First-principles data

| Compound | Space group | System | Method | Result |
|---|---|---|---|---|
| PbCa2Sb2 | Immm | - | HSE | density of states within about 0.2 eV of the Fermi level 0.276 states/eV per atom |
| Sn2Se3 | R-3m | - | DFT-LDA | density of states within about 0.2 eV of the Fermi level 0.431 states/eV per atom; shear modulus (Hill average) 16.02 GPa; Young's modulus (Hill average) 42.99 GPa; elastic constant C11 90.21 GPa; elastic constant C12 35.62 GPa; elastic constant C13 31.45 GPa |
| Ti2CuPd5 | I4/mmm | -3.6% biaxial strain in the (001) plane, other dimensions held | TASK | density of states within about 0.2 eV of the Fermi level 0.639 states/eV per atom; spin polarisation near the Fermi level 85.55 %; largest spin moment on one atom 0.498 μB |
| CdMgTe2 | P4/mmm | - | HSEsol | density of states within about 0.2 eV of the Fermi level 0.243 states/eV per atom; mean Fermi velocity 3.748 10⁵ m/s |